Cs2MnPF [P4/nmm]
functional: DFT (r2SCAN)
net spin moment: 0.00 μB per atom